## BaAuP [I4₁md]
DFT (PBE) results
E_form: -0.89 eV/atom

## K₂V₃SbO₁₀ [Pna2₁]
r2SCAN+U results
remark: the magnetic order is undecided
maximum local magnetic moment: 1.47 Bohr magnetons
μ_0M_s: 0.00 T
energy by which FM order is favored over the best competing order: -1 meV per magnetic atom

## Sr₄As₂O [I4/mmm]
HSE06 hybrid DFT results
theoretical energy band gap: 1.84 eV

## KHf₂N₃ [I4/mmm]
r2SCAN meta-GGA results
mass density: 7.93 g/cm3
E_coh: 6.26 eV/atom

## V₄FeIrSi₂ [Pm]
r2SCAN meta-GGA results
maximum local magnetic moment: 2.03 Bohr magnetons
μ_0M_s: 0.16 T
modulus of the electron spin polarization P(EF): 4 %

## dibasic lead sulfate (Pb₃O₂(SO₄)) [P2₁/m]
r2SCAN+rVV10 results
E_form: -1.50 eV/atom
observed: formation enthalpy = -1373.1 kJ/mol (298 K)

## Cs₅InSn₃ [P2₁/m]
HSE06 hybrid DFT results
theoretical energy band gap: 0.74 eV

## KNi₃Br₇ [R3]
r2SCAN+rVV10 results
volume: 24.8 Å^3/atom

## U₂Si [C2/m], temperature: 1200
PET-OMat, by classical dynamics at 300 K results
coefficient of linear thermal expansion (CLTE) at 300 K from MD simulations using a universal machine-learning potential: 7.5 10⁻⁶/K

## NaLaSi₂O₆ [C2/c]
r2SCAN meta-GGA results
E_form: -3.09 eV/atom

## Gd2AlGe2 [P4/mbm]
r2SCAN meta-GGA results
E_form: -0.77 eV/atom

## BaRhSi [P2₁3]
r2SCAN+rVV10 results
total magnetic moment per atom: 0.00 μB/atom

## PtOF2 [Cmc21]
r2SCAN+D4 results
total magnetic moment per atom: 0.00 μB/atom

## Rb₂ReF₆ [Fm3̄m]
r2SCAN meta-GGA results
total magnetic moment per atom: 0.00 μB/atom

## EuTiNb2N4 [P-3m1]
PBEsol, at 300 K with vibrations results
PBEsol volume at 300 K including vibrational effects: 11.15 Å^3/atom

## NaRuIrO₆ [P312]
r2SCAN meta-GGA results
mass density: 5.96 g/cm3
energy relative to the most stable decomposition products: 36 meV/atom
E_coh: 4.57 eV/atom

## Rb2FeF7 [I4/mmm]
r2SCAN+U results
mass density: 3.72 g/cm3
energy relative to the most stable decomposition products: 64 meV/atom

## YBiS₃ [Pnma]
HSE06+D3 results
volume: 22.0 Å^3/atom

## Hg₁₁Ga₄P₄Cl₁₆ [C2/m]
r2SCAN+rVV10 results
total magnetic moment per atom: 0.00 μB/atom

## Cs2CoFeO6 [P21/m]
r2SCAN+U results
theoretical energy band gap: 0.96 eV

## Re₃GeAs₆ [R3̄m]
r2SCAN meta-GGA results
total magnetic moment per atom: 0.00 μB/atom

## Rb₂AuI [Fm3̄m]
r2SCAN meta-GGA results
theoretical energy band gap: 3.26 eV

## NiFe₂VO₆ [C2]
r2SCAN meta-GGA results
E_form: -1.84 eV/atom

## TlVI3 [P63/mmc]
DFT (PBE) results
volume: 36.8 Å^3/atom